| Formula | Space group | Functional | Result |
|---|---|---|---|
| BaSr2F6 (barium strontium fluoride) | I4/mmm | r2SCAN | mean Bader basin volume (Ba) 23.5 Å³; mean Bader basin volume (Sr) 16.7 Å³; mean Bader basin volume (F) 16.0 Å³ |
| RbKPdH2 (rubidium potassium palladium hydride) | I4mm | r2SCAN | mean Bader basin volume (Rb) 28.9 Å³; mean Bader basin volume (K) 23.3 Å³; mean Bader basin volume (Pd) 31.6 Å³; mean Bader basin volume (H) 13.5 Å³ |
| MoO3 | P63 | r2SCAN | mean Bader basin volume (Mo) 9.0 Å³; mean Bader basin volume (O) 13.3 Å³ |
| La2OS2 | Pnma | r2SCAN | mean Bader basin volume (La) 20.5 Å³; mean Bader basin volume (O) 13.3 Å³; mean Bader basin volume (S) 31.2 Å³ |
| Hf2Co3Si (hafnium cobalt silicide) | P63/mmc | r2SCAN | mean Bader basin volume (Hf) 13.0 Å³; mean Bader basin volume (Co) 13.5 Å³; mean Bader basin volume (Si) 13.8 Å³ |
| NaCe3GeS7 | P63 | r2SCAN | mean Bader basin volume (Na) 7.7 Å³; mean Bader basin volume (Ce) 20.2 Å³; mean Bader basin volume (Ge) 12.0 Å³; mean Bader basin volume (S) 27.4 Å³ |
| Nb5Pt3O (niobium platinum oxide) | P63/mcm | r2SCAN | mean Bader basin volume (Nb) 13.2 Å³; mean Bader basin volume (Pt) 21.4 Å³; mean Bader basin volume (O) 9.5 Å³ |
| BaCuAgSb2 (barium copper silver antimonide) | I-4m2 | r²SCAN+rVV10 | mean Bader basin volume (Ba) 27.4 Å³; mean Bader basin volume (Cu) 17.6 Å³; mean Bader basin volume (Ag) 21.7 Å³; mean Bader basin volume (Sb) 30.6 Å³ |
| Pd2ZnAl3 | P4/mmm | r2SCAN | mean Bader basin volume (Pd) 22.5 Å³; mean Bader basin volume (Zn) 16.3 Å³; mean Bader basin volume (Al) 8.4 Å³ |
| In4As3Te | I-42m | r²SCAN+rVV10 | mean Bader basin volume (In) 25.5 Å³; mean Bader basin volume (As) 33.8 Å³; mean Bader basin volume (Te) 44.4 Å³ |
| Ba2Pt6CuSi (barium platinum copper silicide) | R-3m | r2SCAN | mean Bader basin volume (Ba) 24.6 Å³; mean Bader basin volume (Pt) 22.8 Å³; mean Bader basin volume (Cu) 11.6 Å³; mean Bader basin volume (Si) 10.4 Å³ |
| ordered LaMg1.5Zn0.5 | R-3m | r2SCAN | mean Bader basin volume (La) 29.8 Å³; mean Bader basin volume (Mg) 17.4 Å³; mean Bader basin volume (Zn) 35.9 Å³ |